Computed values

## SrLa₃Pd₈ [No. 160]
r2SCAN meta-GGA results
avg. Bader vol. (Sr): 17.2 Å^3
avg. Bader vol. (La): 21.2 Å^3
avg. Bader vol. (Pd): 19.9 Å^3

## La2Pd2GeSb [P-6m2]
r2SCAN meta-GGA results
avg. Bader vol. (La): 22.7 Å^3
avg. Bader vol. (Pd): 23.9 Å^3
avg. Bader vol. (Ge): 24.9 Å^3
avg. Bader vol. (Sb): 29.2 Å^3

## Ni₁₅CuGe₄ [No. 123]
r2SCAN meta-GGA results
avg. Bader vol. (Ni): 10.7 Å^3
avg. Bader vol. (Cu): 10.6 Å^3
avg. Bader vol. (Ge): 12.3 Å^3

## Zr6NbPd5 [Immm]
r2SCAN meta-GGA results
avg. Bader vol. (Zr): 15.0 Å^3
avg. Bader vol. (Nb): 21.5 Å^3
avg. Bader vol. (Pd): 22.7 Å^3

## AgHgSe [No. 12]
r2SCAN+rVV10 results
avg. Bader vol. (Ag): 21.2 Å^3
avg. Bader vol. (Hg): 26.3 Å^3
avg. Bader vol. (Se): 26.1 Å^3

## Cs2MgSnS4 [I-4]
r2SCAN+rVV10 results
avg. Bader vol. (Cs): 37.7 Å^3
avg. Bader vol. (Mg): 6.6 Å^3
avg. Bader vol. (Sn): 18.8 Å^3
avg. Bader vol. (S): 36.8 Å^3

## CsAgIn₂Br₈ [No. 147]
r2SCAN+rVV10 results
avg. Bader vol. (Cs): 40.7 Å^3
avg. Bader vol. (Ag): 19.7 Å^3
avg. Bader vol. (In): 19.2 Å^3
avg. Bader vol. (Br): 38.0 Å^3

## La₁₀Sb₃Se₇ [No. 12]
r2SCAN+rVV10 results
avg. Bader vol. (La): 23.9 Å^3
avg. Bader vol. (Sb): 41.8 Å^3
avg. Bader vol. (Se): 34.0 Å^3

## BaAg₂In₂ [No. 139]
r2SCAN meta-GGA results
avg. Bader vol. (Ba): 28.6 Å^3
avg. Bader vol. (Ag): 26.8 Å^3
avg. Bader vol. (In): 26.4 Å^3

## Au₈InGa₂ [No. 12]
r2SCAN meta-GGA results
avg. Bader vol. (Au): 19.7 Å^3
avg. Bader vol. (In): 17.1 Å^3
avg. Bader vol. (Ga): 12.2 Å^3

## CrB₄ [No. 71]
r2SCAN meta-GGA results
avg. Bader vol. (Cr): 7.7 Å^3
avg. Bader vol. (B): 7.3 Å^3

## tetragonal TlInTe2 [I4/mcm]
r2SCAN+rVV10 results
avg. Bader vol. (Tl): 29.6 Å^3
avg. Bader vol. (In): 22.2 Å^3
avg. Bader vol. (Te): 39.7 Å^3